Computed values

Crystal & System & Theory & Remark & Transition level above valence band of amorphous La2O3 (-1/-2) [eV] \\
\hline
vacant O site with NH introduced, near the interface of amorphous La$_{2}$O$_{3}$ on amorphous SiO$_{2}$ & d$_{int}$ = 0.5 Å (in a-La$_{2}$O$_{3}$, from interface #1) & HSE & one site in one model; a metastable level; the passivant doesn't stay bonded at the defect; includes a wider rearrangement of the stack; its depth differs with its charge; this method missed its lab check & 3.29 \\